Relaxed structures from a DFT study of the aqueous cleavage of the Si-Si bond of Si(SiH3)(OH)2-SiH3 (a cluster model of silicon) by water; 6 further explicit waters

They can include metastable forms and fragments. Learned potentials proposed many of the starting structures.

The reactants' complex (22 H, 9 O and 3 Si atoms, singlet), relaxed in B3LYP-D4 in a continuum of water:
34
pbc="F F F"
O -0.699 -1.115 1.11
Si 0.647 -1.702 0.339
O 1.519 -0.478 -0.37
Si 2.141 -2.634 1.903
Si -0.159 -3.23 -1.262
O -1.875 2.587 0.876
O 0.464 0.977 -2.343
O -2.074 0.231 -2.8
O -0.363 1.04 2.646
O 0.397 3.087 -0.509
O 2.011 1.66 1.307
O -2.795 0.193 -0.194
H -0.572 -0.356 1.755
H 1.131 0.018 -1.146
H 2.575 -1.598 2.88
H 1.49 -3.741 2.654
H 3.351 -3.178 1.229
H 0.977 -3.81 -2.028
H -1.085 -2.571 -2.222
H -0.887 -4.342 -0.594
H -2.375 3.397 1.057
H -1.089 2.86 0.33
H 0.957 1.029 -3.175
H -0.46 0.686 -2.583
H -2.107 -0.687 -3.11
H -2.385 0.192 -1.854
H -0.965 1.645 2.156
H 0.533 1.312 2.346
H 0.414 2.415 -1.228
H 1.04 2.738 0.147
H 2.011 0.867 0.72
H 2.929 1.793 1.585
H -2.583 1.091 0.15
H -2.113 -0.375 0.228

The products' complex (22 H, 9 O and 3 Si atoms, singlet), relaxed in B3LYP-D4 in a continuum of water:
34
pbc="F F F"
O 0.568 -0.183 0.503
Si 0.186 -1.721 0.029
O 1.143 -2.056 -1.262
Si 0.599 -3.292 1.715
Si 3.271 0.011 2.159
O -2.077 -0.276 -2.483
O -1.692 2.261 -1.566
O 0.629 -0.311 -3.277
O -2.857 2.107 0.915
O -1.416 -1.813 -0.337
O 0.964 1.725 -1.375
O -0.893 0.957 2.401
H 0.023 0.23 1.234
H 1.031 -1.472 -2.061
H 2.057 -3.439 1.962
H 0.052 -4.626 1.348
H -0.047 -2.859 2.984
H 2.891 1.372 1.715
H 4.525 0.106 2.954
H 3.519 -0.865 0.991
H -2.9 -0.412 -2.976
H -2.071 0.675 -2.208
H -0.703 2.213 -1.512
H -1.894 3.022 -2.132
H 0.869 0.497 -2.774
H -0.35 -0.342 -3.204
H -2.456 2.225 0.019
H -3.079 3.003 1.213
H -1.744 -1.268 -1.099
H 1.666 2.354 -1.15
H 2.213 -0.566 3.021
H 0.922 1.071 -0.631
H -1.303 0.291 2.975
H -1.646 1.38 1.911

An intermediate (22 H, 9 O and 3 Si atoms, singlet), relaxed in B3LYP-D4 in a continuum of water:
34
pbc="F F F"
O 1.024 0.43 -0.177
Si 0.704 -1.128 0.449
O -0.484 -2.127 -0.277
Si 1.926 -1.891 2.341
Si 2.367 -2.012 -1.117
O -0.336 2.148 2.518
O -1.143 -1.601 -2.897
O -0.105 0.921 -2.631
O -2.798 0.412 0.247
O -0.574 -0.356 1.534
O -1.872 2.202 -1.327
O -0.55 3.684 0.304
H 0.591 1.165 0.287
H -1.355 -2.085 0.148
H 2.662 -3.159 2.059
H 1.144 -2.12 3.595
H 2.972 -0.88 2.683
H 2.451 -3.511 -1.145
H 2.215 -1.627 -2.561
H 3.767 -1.585 -0.777
H 0.516 2.221 2.974
H -0.396 1.199 2.227
H -0.888 -1.872 -1.981
H -0.64 -2.187 -3.483
H 0.456 0.738 -1.838
H -0.484 0.032 -2.851
H -1.998 0.125 0.774
H -3.425 0.772 0.892
H -0.865 -0.932 2.257
H -1.331 2.821 -0.71
H -2.291 1.494 -0.704
H -1.183 1.693 -1.918
H -0.421 3.143 1.131
H 0.343 3.875 -0.023

An intermediate (22 H, 9 O and 3 Si atoms, singlet), relaxed in B3LYP-D4 in a continuum of water:
34
pbc="F F F"
O 2.199 -1.147 -1.181
Si 1.675 -0.47 0.241
O 0.35 -1.329 0.692
Si 3.223 -0.563 1.995
Si 0.797 3.074 2.477
O -1.495 0.574 1.747
O 0.109 -1.194 -3.063
O -3.696 -1.275 -1.088
O -0.681 1.298 -2.066
O 1.29 1.093 -0.123
O -2.662 1.005 -0.492
O -1.261 -2.489 -1.126
H 3.007 -0.796 -1.587
H -0.236 -1.781 0.023
H 2.58 -0.089 3.248
H 4.393 0.305 1.703
H 3.701 -1.956 2.2
H 0.277 3.006 3.907
H 2.274 3.241 2.807
H 0.472 4.535 2.202
H -0.85 1.313 1.899
H -0.919 -0.186 1.507
H 0.965 -1.223 -2.582
H 0.295 -1.477 -3.971
H -4.253 -1.629 -0.377
H -2.874 -1.83 -1.087
H 0.059 1.333 -1.415
H -0.511 0.465 -2.561
H 1.021 1.686 0.654
H -2.216 0.867 0.429
H -3.126 0.119 -0.722
H -1.885 1.124 -1.169
H -1.189 -3.455 -1.166
H -0.833 -2.149 -1.953

An intermediate (22 H, 9 O and 3 Si atoms, singlet), relaxed in B3LYP-D4 in a continuum of water:
34
pbc="F F F"
O 2.206 0.76 1.575
Si 1.472 -0.595 0.902
O 0.907 -0.443 -0.707
Si 0.645 -2.398 2.184
Si 3.536 -1.803 0.334
O -1.563 -1.411 -1.542
O 0.239 2.005 -1.861
O -2.323 1.096 -2.584
O -2.584 -0.544 0.875
O -0.175 0.397 1.413
O -0.621 2.895 0.544
O -3.251 1.972 -0.098
H 3.172 0.783 1.522
H 1.523 -0.787 -1.373
H -0.515 -2.135 3.081
H 1.756 -2.93 3.024
H 0.253 -3.494 1.252
H 3.294 -3.26 0.09
H 4.253 -1.319 -0.891
H 4.551 -1.752 1.433
H -1.493 -2.286 -1.951
H -0.649 -1.157 -1.277
H 0.545 1.148 -1.479
H 0.967 2.325 -2.414
H -2.16 0.158 -2.344
H -1.436 1.506 -2.486
H -0.202 3.671 0.945
H -2.376 -1.003 0.03
H -1.074 -0.016 1.229
H -0.258 1.355 1.145
H -2.949 0.328 0.587
H -0.231 2.796 -0.359
H -3.015 1.711 -1.021
H -2.445 2.428 0.22
